First-principles data

When a surface Ge atom (bonded to 3 Ge, and to Ru of the adsorbate; 1.2 Å below the adsorbate-free surface's top heavy atom; one of 2 alike) beside reacted RuO4 (split into GeHO3Ru (with GeH from the slab, on Ge) and O (on Ge)) on Ge(100)-(2×1) with two H atoms per dimer, one at each end (0.78 nm⁻² coverage) is calculated with r2SCAN+rVV10 (remark: other products may be lower), the shortest bond length Ge-Ge is 2.45 Å, the longest bond length Ge-Ge is 2.49 Å and the bond length Ge-Ru (to the adsorbate) is 2.53 Å.